DFT results

RPBE predicts that AlB₂P₃(112̄0) (P3m1) (6.8 Å thick) has an IP of 5.18 eV.
DFT-LDA gives an atomically thin sheet of ordered InTe₀.₂₅Se₀.₂₅S₀.₅ (Cm) (1-layer) (remark: doubtful) an IP of 5.67 eV.
DFT (PBEsol) predicts that the (010) surface of Ge2N2O (Cmc21) (8.7 Å film) has an IP of 6.62 eV.
rSCAN gives a sheet of In5AlTe6 (remark: doubtful) an IP of 5.59 eV.
r2SCAN+rVV10 predicts that ordered AlP₀.₅As₀.₂₅Sb₀.₂₅(010) (Cm) (8.1 Å thick) has an IP of 5.62 eV.
DFT (PBE) gives ordered Ga₀.₅Al₀.₅As₀.₅P₀.₅(010) (Cm) (17.7 Å thick) an IP of 5.28 eV.
DFT (PBE) gives ordered Hg₀.₅Zn₀.₅Te(112̄0) (R3m) (8.9 Å thick) an IP of 5.01 eV.
LAK gives the (100) surface of In3PAsSb (Imm2) (4.4 Å film) an IP of 4.90 eV.
DFT (PBE) predicts that ordered ZnS₀.₅Se₀.₅(101̄0) (P6₃mc) (10.3 Å thick) has an IP of 5.60 eV.
DFT (PBEsol) predicts that an atomically thin sheet of W₃Se₅S (remark: doubtful) has an IP of 5.33 eV.
DFT-LDA gives an atomically thin sheet of ordered In₀.₅Ga₀.₅S₀.₅Se₀.₅ (P3m1) (1-layer) an IP of 6.04 eV.
As measured, CdSe (wurtzite, P63mc) has an ionisation energy of 6.5 eV. PBE+D3(BJ) predicts that wurtzite cadmium(II) selenide(101̄0) (7.5 Å thick) has an IP of 5.67 eV.